Calculated properties

| Crystal | Symmetry | Functional | Result |
|---|---|---|---|
| MoMnRhSi | F-43m | DFT-r2SCAN | Si 3p orbital occupancy per atom 2.8; centre of gravity of the occupied Si 3p states with respect to the Fermi energy -4.39 eV |
| Sr3Pd4Bi4 | Immm | r2SCAN+rVV10 | E_form -0.7 eV atom⁻¹ |